Computed values

Within r²SCAN+SOC, HfIrSn [P-62m] (r2SCAN structure) is found to have a resistivity–mean free path product for transport along a, constant-λ approximation of 306 ×10⁻¹⁶ Ω m², a ρ₀λ product along c (constant mean free path approximation) of 13.4 ×10⁻¹⁶ Ω m² and a constant-mean-free-path ρλ (harmonic mean over the three principal axes) of 37.1 ×10⁻¹⁶ Ω m².

Within HSE06, orthorhombic IrPdB [Fdd2, #43] (structure optimized with r2SCAN, axes chosen so that b > a > c) is found to have a resistivity–mean free path product for transport along a, constant-λ approximation of 15.0 ×10⁻¹⁶ Ω m², a product of bulk resistivity and electron mean free path for current along b, with constant mean free path of 32.5 ×10⁻¹⁶ Ω m², a ρ₀λ product along c (constant mean free path approximation) of 14.8 ×10⁻¹⁶ Ω m² and a constant-mean-free-path ρλ (harmonic mean over the three principal axes) of 18.2 ×10⁻¹⁶ Ω m².

Within r²SCAN, NbNi3 [Pmmn] (r2SCAN structure, axes a < c < b) is found to have a resistivity–mean free path product for transport along a, constant-λ approximation of 11.7 ×10⁻¹⁶ Ω m², a product of bulk resistivity and electron mean free path for current along b, with constant mean free path of 10.5 ×10⁻¹⁶ Ω m², a ρ₀λ product along c (constant mean free path approximation) of 23.1 ×10⁻¹⁶ Ω m² and a constant-mean-free-path ρλ (harmonic mean over the three principal axes) of 13.4 ×10⁻¹⁶ Ω m².

Within LAK, NaZnSb [P4/nmm] (r2SCAN structure) (remark: its Fermi surface is small, so slight doping could change this greatly; it has a gap, or nearly one, in some functional, so may be no metal) is found to have a resistivity–mean free path product for transport along a, constant-λ approximation of 132 ×10⁻¹⁶ Ω m², a ρ₀λ product along c (constant mean free path approximation) of 831 ×10⁻¹⁶ Ω m² and a constant-mean-free-path ρλ (harmonic mean over the three principal axes) of 184 ×10⁻¹⁶ Ω m².

Within PBEsol, orthorhombic CaPtGa [Pnma, #62] (after r2SCAN structural relaxation, unit cell with b < a < c) is found to have a resistivity–mean free path product for transport along a, constant-λ approximation of 14.3 ×10⁻¹⁶ Ω m², a product of bulk resistivity and electron mean free path for current along b, with constant mean free path of 10.3 ×10⁻¹⁶ Ω m², a ρ₀λ product along c (constant mean free path approximation) of 22.7 ×10⁻¹⁶ Ω m² and a constant-mean-free-path ρλ (harmonic mean over the three principal axes) of 14.2 ×10⁻¹⁶ Ω m².

A15 Nb3Os (geometry optimized at the r²SCAN level) was studied in r²SCAN, where its ρλ at constant λ equals 10.8 ×10⁻¹⁶ Ω m².

Within TASK, L12 Mg3In [Pm-3m] (remark: not checked against measurements) is found to have a ρλ at constant λ of 11.2 ×10⁻¹⁶ Ω m².

Within PBEsol, orthorhombic TaIr [Pmma, #51] (r2SCAN-optimized geometry with lattice parameters b < c < a) is found to have a resistivity–mean free path product for transport along a, constant-λ approximation of 11.4 ×10⁻¹⁶ Ω m², a product of bulk resistivity and electron mean free path for current along b, with constant mean free path of 6.58 ×10⁻¹⁶ Ω m², a ρ₀λ product along c (constant mean free path approximation) of 9.76 ×10⁻¹⁶ Ω m² and a constant-mean-free-path ρλ (harmonic mean over the three principal axes) of 8.77 ×10⁻¹⁶ Ω m².

hexagonal TiPdGe [P-62m, #189] (geometry optimized at the r²SCAN level) was studied in LAK, where its resistivity–mean free path product for transport along a, constant-λ approximation equals 65.2 ×10⁻¹⁶ Ω m², its ρ₀λ product along c (constant mean free path approximation) equals 42.9 ×10⁻¹⁶ Ω m² and its constant-mean-free-path ρλ (harmonic mean over the three principal axes) equals 55.6 ×10⁻¹⁶ Ω m².

orthorhombic IrCuB [Fdd2, #43] (structure optimized with r2SCAN, axes chosen so that b > a > c) was studied in HSE06, where its resistivity–mean free path product for transport along a, constant-λ approximation equals 58.1 ×10⁻¹⁶ Ω m², its product of bulk resistivity and electron mean free path for current along b, with constant mean free path equals 47.8 ×10⁻¹⁶ Ω m², its ρ₀λ product along c (constant mean free path approximation) equals 37.8 ×10⁻¹⁶ Ω m² and its constant-mean-free-path ρλ (harmonic mean over the three principal axes) equals 46.5 ×10⁻¹⁶ Ω m².

hexagonal Al3Ir [P63/mmc, #194] (geometry optimized at the r²SCAN level) was studied in HSE06, where its resistivity–mean free path product for transport along a, constant-λ approximation equals 35.5 ×10⁻¹⁶ Ω m², its ρ₀λ product along c (constant mean free path approximation) equals 20.9 ×10⁻¹⁶ Ω m² and its constant-mean-free-path ρλ (harmonic mean over the three principal axes) equals 28.8 ×10⁻¹⁶ Ω m².

Within HSE06, MgAg2Zn [Fm-3m] (remark: not checked against measurements) is found to have a ρλ at constant λ of 8.77 ×10⁻¹⁶ Ω m².

6R-calcium disilicide [R-3m, #166] (geometry optimized at the r²SCAN level) was studied in PBEsol, where its resistivity–mean free path product for transport along a, constant-λ approximation equals 32.9 ×10⁻¹⁶ Ω m², its ρ₀λ product along c (constant mean free path approximation) equals 64.9 ×10⁻¹⁶ Ω m² and its constant-mean-free-path ρλ (harmonic mean over the three principal axes) equals 39.4 ×10⁻¹⁶ Ω m².

Within LAK, YPt2In [P63/mmc] (r2SCAN structure) is found to have a resistivity–mean free path product for transport along a, constant-λ approximation of 12.2 ×10⁻¹⁶ Ω m², a ρ₀λ product along c (constant mean free path approximation) of 17.1 ×10⁻¹⁶ Ω m² and a constant-mean-free-path ρλ (harmonic mean over the three principal axes) of 13.5 ×10⁻¹⁶ Ω m².

tetragonal LiCu2P2 [I4/mmm, #139] (geometry optimized at the r²SCAN level) was studied in HSE06, where its resistivity–mean free path product for transport along a, constant-λ approximation equals 17.3 ×10⁻¹⁶ Ω m², its ρ₀λ product along c (constant mean free path approximation) equals 17.0 ×10⁻¹⁶ Ω m² and its constant-mean-free-path ρλ (harmonic mean over the three principal axes) equals 17.2 ×10⁻¹⁶ Ω m².

Within HSE06, V2B3 [Cmcm] (remark: not checked against measurements) is found to have a resistivity–mean free path product for transport along a, constant-λ approximation of 10.3 ×10⁻¹⁶ Ω m², a product of bulk resistivity and electron mean free path for current along b, with constant mean free path of 13.1 ×10⁻¹⁶ Ω m², a ρ₀λ product along c (constant mean free path approximation) of 8.49 ×10⁻¹⁶ Ω m² and a direction-averaged ρ₀λ product (constant mean free path approximation) of 10.3 ×10⁻¹⁶ Ω m².

Pd5AgP [P4/mmm] was studied in HSE06 (remark: not checked against measurements), where its resistivity–mean free path product for transport along a, constant-λ approximation equals 14.0 ×10⁻¹⁶ Ω m², its ρ₀λ product along c (constant mean free path approximation) equals 12.7 ×10⁻¹⁶ Ω m² and its direction-averaged ρ₀λ product (constant mean free path approximation) equals 13.5 ×10⁻¹⁶ Ω m².

YCuP2 [P4/nmm] (r2SCAN structure) was studied in LAK, where its resistivity–mean free path product for transport along a, constant-λ approximation equals 13.3 ×10⁻¹⁶ Ω m², its ρ₀λ product along c (constant mean free path approximation) equals 347 ×10⁻¹⁶ Ω m² and its constant-mean-free-path ρλ (harmonic mean over the three principal axes) equals 19.6 ×10⁻¹⁶ Ω m².

hexagonal YNiIn [P-62m, #189] (geometry optimized at the r²SCAN level) was studied in PBEsol, where its resistivity–mean free path product for transport along a, constant-λ approximation equals 18.9 ×10⁻¹⁶ Ω m², its ρ₀λ product along c (constant mean free path approximation) equals 9.30 ×10⁻¹⁶ Ω m² and its constant-mean-free-path ρλ (harmonic mean over the three principal axes) equals 14.1 ×10⁻¹⁶ Ω m².

Within r²SCAN+SOC, B2 RhBe (geometry optimized at the r²SCAN level) is found to have a ρλ at constant λ of 5.43 ×10⁻¹⁶ Ω m².

Within r²SCAN, rhombohedral BaCu2Ga [R-3m, #166] (geometry optimized at the r²SCAN level) is found to have a resistivity–mean free path product for transport along a, constant-λ approximation of 10.6 ×10⁻¹⁶ Ω m², a ρ₀λ product along c (constant mean free path approximation) of 50.5 ×10⁻¹⁶ Ω m² and a constant-mean-free-path ρλ (harmonic mean over the three principal axes) of 14.4 ×10⁻¹⁶ Ω m².

CsCl-type MgPd [Pm-3m] (r2SCAN structure) was studied in r²SCAN (remark: the lattice has imaginary phonons at 295 K in one or more functionals), where its ρλ at constant λ equals 8.03 ×10⁻¹⁶ Ω m².

Within r²SCAN, cubic CuBe2 [Fd-3m, #227] (geometry optimized at the r²SCAN level) is found to have a ρλ at constant λ of 13.3 ×10⁻¹⁶ Ω m².

Within r²SCAN, tetragonal LaPd2Ge2 [I4/mmm, #139] (geometry optimized at the r²SCAN level) is found to have a resistivity–mean free path product for transport along a, constant-λ approximation of 15.4 ×10⁻¹⁶ Ω m², a ρ₀λ product along c (constant mean free path approximation) of 8.78 ×10⁻¹⁶ Ω m² and a constant-mean-free-path ρλ (harmonic mean over the three principal axes) of 12.3 ×10⁻¹⁶ Ω m².